Simulation summary

Q: What does LAK ΔSCF on r²SCAN geometries give for a Ga atom (with a share of the trapped electrons; neighbours O at 1.91, 1.92 and 1.95 Å; nearest metal Ga at 2.54 Å; 4.11 Å from the defect) at an O vacancy holding one H (charge -1; as H on metal; the missing O was bonded to 1 In, 1 Ga and 2 Zn; nearest metals Ga at 1.9 Å, In at 2.2 Å, Zn at 2.2 Å, Zn at 2.7 Å and Zn at 3.6 Å) in amorphous InGaZnO4 (cooled at 270 K/ps) (remark: not checked against measurements; a learned potential made the glass; it may ionize in a larger cell; metals trap two of the electrons, and in HSE06 such forms are almost never as stable as charge +1; without the cell's charged background, about 0.2 eV higher per unit of positive charge)?
A: The Ga 2p binding energy relative to the average for gallium in the defect-free film is -0.96 eV.

Task: estimate the r²SCAN ΔSCF result for a Ga atom (with a share of the trapped electrons; neighbours O at 1.88, 1.98 and 2.04 Å; nearest metal Ga at 2.63 Å; 1.52 Å from the defect) at an O vacancy (charge 0; the missing O was bonded to 3 Ga; nearest metals Ga at 1.5 Å, Ga at 1.6 Å, Ga at 2.5 Å, Ga at 3.3 Å and Ga at 3.3 Å) in amorphous form of Ga₂O₃ (remark: not checked against measurements; a learned potential made the glass).
Answer: Ga 2p binding energy relative to the average for gallium in the defect-free film -0.41 eV

Q: What does r²SCAN ΔSCF give for the nearest metal to an H on metal at an O vacancy holding two H (charge +2) in amorphous indium gallium zinc oxide with an atomic ratio of In:Ga:Zn = 1:3:2 (remark: not checked against measurements; a learned potential made the glass; without the cell's charged background, about 0.2 eV higher per unit of positive charge; some sites include a lasting rearrangement of the glass)?
A: The Ga 2p BE shift vs. the defect-free film's Ga mean (average of 6 Ga sites) is 0.43 eV, the Ga 2p CLS (min. of 6 Ga sites, site BE minus average Ga BE in the defect-free film) is -0.19 eV and the shift in Ga 2p core-electron binding energy (ΔCEBE) from the Ga average of the film without defects, maximum of 6 gallium sites is 0.83 eV.

Task: estimate the LAK ΔSCF on r²SCAN geometries result for a Ga atom (neighbours O at 1.84, 1.84, 1.85 and 1.86 Å; nearest metal Zn at 2.76 Å) in amorphous Ga-Zn oxide (Ga:Zn = 1:2) (defect-free, quenched sample 1) (remark: not checked against measurements; a learned potential made the glass).
Answer: Ga 2p binding energy relative to the average for gallium in the defect-free film -0.07 eV

Q: What does HSE06 ΔSCF on r²SCAN geometries give for a random atom in amorphous In-Ga-Zn oxide (In:Ga:Zn = 5:1:3) (defect-free) (remark: not checked against measurements; a learned potential made the glass)?
A: The Ga 2p core-level shift (CLS) averaged over 8 sites and referenced to the mean Ga binding energy in the defect-free film is -0.04 eV, the lowest of 8 site-resolved gallium 2p binding-energy shifts, with the gallium mean in the defect-free film taken as zero is -0.53 eV, the Ga 2p BE shift vs. the defect-free film's Ga mean (highest of 8 sites) is 0.35 eV, the Ga 2p XPS BE shift variability between sites (1 SD, n = 8) is 0.29 eV, the In 3d core-level shift (CLS) averaged over 8 sites and referenced to the mean In binding energy in the defect-free film is -0.05 eV and the lowest of 8 site-resolved indium 3d binding-energy shifts, with the indium mean in the defect-free film taken as zero is -0.25 eV.

Task: estimate the HSE06 ΔSCF on r²SCAN geometries result for a Ga atom (neighbours O at 1.82, 1.84, 1.85 and 1.86 Å; nearest metal Zn at 2.75 Å) in amorphous indium gallium zinc oxide with an atomic ratio of In:Ga:Zn = 2:2:1 (defect-free, quenched sample 6) (remark: not checked against measurements; a learned potential made the glass).
Answer: Ga 2p binding energy relative to the average for gallium in the defect-free film 0.27 eV

Task: estimate the PBEsol ΔSCF on HSE06 geometries result for a Ga atom (bonded to 4 O at 1.81 to 1.89 Å; 3.0 Å into the amorphous InGaZn4O7 from the interface) in a stack of amorphous Al₂O₃/amorphous InGaZn₄O₇ heterostructure (remark: atoms' shifts narrowly missed their lab check; one small model of the interface).
Answer: core-level shift (CLS) of Ga 2p from its mean binding energy at interior sites of the amorphous InGaZn₄O₇ -0.25 eV, ΔEB(Ga 2p, initial state) relative to the amorphous InGaZn₄O₇ interior mean -0.25 eV and core-hole screening contribution to the Ga 2p shift with respect to the average line in the interior of the amorphous InGaZn₄O₇ 0.00 eV

Q: What does r²SCAN ΔSCF give for a Ga atom (with a share of the trapped electrons; neighbours O at 1.92, 1.94 and 1.96 Å; nearest metal In at 2.74 Å; 1.7 Å from the defect) at an O vacancy holding one H (charge -1; as H on metal; the missing O was bonded to 1 In and 2 Ga; nearest metals Ga at 1.7 Å, In at 1.8 Å, Ga at 2.3 Å, Ga at 3.2 Å and Ga at 3.3 Å) in amorphous indium gallium zinc oxide with an atomic ratio of In:Ga:Zn = 1:4:1 (remark: not checked against measurements; a learned potential made the glass; metals trap two of the electrons, and in HSE06 such forms are almost never as stable as charge +1; without the cell's charged background, about 0.2 eV higher per unit of positive charge)?
A: The Ga 2p binding energy relative to the average for gallium in the defect-free film is -0.55 eV.

Task: estimate the r²SCAN ΔSCF result for an interstitial H atom in GaAs (charge -1, atom: Ga with 1 H at 1.66 Å and 4 As at 2.44 to 2.91 Å, 1.7 Å from the defect) (remark: such values missed their lab check, which had only other elements; one k-point can split like atoms by about 0.3 eV).
Answer: Ga 2p core-level shift (CLS) referenced to the ideal bulk crystal -0.74 eV, initial-state term of ΔEB(Ga 2p) (defective minus perfect crystal) -0.73 eV and ΔEB(Ga 2p) due to final-state effects (vs. the pristine host) -0.01 eV

Task: estimate the PBEsol ΔSCF on HSE06 geometries result for a Ga atom (bonded to 3 N at 1.93 to 1.95 Å; 1.9 Å from the defect's centre; 5.9 Å into the GaN from the interface at the Ga face (0001) of GaN) at an N vacancy (charge +1; 5.9 Å into the GaN from the interface at the N face (000-1) of GaN) in a stack of polar-oriented GaN with SiO₂ overlayers (remark: atoms' shifts narrowly missed their lab check; one small model of the interface).
Answer: Ga 2p CLS vs. the same atom with the defect absent 0.53 eV, initial-state component of the Ga 2p CLS vs. the same atom in the defect-free cell 0.93 eV and ΔEB^final(Ga 2p), screening term only, vs. the same atom without the defect -0.40 eV

Q: What does LAK ΔSCF on r²SCAN geometries give for a Ga atom (with a share of the trapped electrons; neighbours O at 1.87, 1.92 and 1.92 Å; nearest metal Zn at 2.56 Å; 1.68 Å from the defect) at an O vacancy (charge 0; the missing O was bonded to 1 In, 1 Ga and 2 Zn; nearest metals Ga at 1.7 Å, Zn at 1.7 Å, Zn at 1.9 Å, In at 2.8 Å and Ga at 3.5 Å) in amorphous indium gallium zinc oxide with an atomic ratio of In:Ga:Zn = 1:3:6 (remark: not checked against measurements; a learned potential made the glass)?
A: The Ga 2p binding energy relative to the average for gallium in the defect-free film is -0.35 eV.